DFT results

1. thallium bismuth neptunium sulfide (Tl3Bi3NpS8) [#166]: r²SCAN+rVV10 hole effective mass m_h* in the (001) plane 0.41 m_0, hole mass parallel to the c-axis 0.70 m_0
2. CsMoO2(NO3)3 [#5]: DFT-r2SCAN effective hole mass parallel to b 27 m_0
3. rubidium silver fluoride (Rb3AgF7) [#127]: DFT-r2SCAN hole effective mass m_h* in the (001) plane 4.8 m_0
4. NaLiCO3 [P1]: DFT-r2SCAN m_h* (18° from b*) 6.5 m_0, hole effective mass at 18° from the c axis 7.5 m_0